DFT results

Formula & System & Method & Remark & Shortest Cl–W distance between the molecule and the surface (Cl in the molecule, W in the surface) [angstrom] & Height of the precursor Hf atom above the topmost heavy atom of the undisturbed layer [angstrom] & net Bader charge of the adsorbed molecule [e] \\
\hline
bare W(110) slab & HfCl4 adsorbed on a full inhibitor layer of 1,3-dimethylimidazol-2-ylidene (bound by IMe → C5H7N2* + ½ H2; 3.4 per nm²), less one molecule per cell,, 1.48 nm² cell & r2SCAN+rVV10 & a better pose may have been missed & 3.04 & 0.8 & -0.26 \\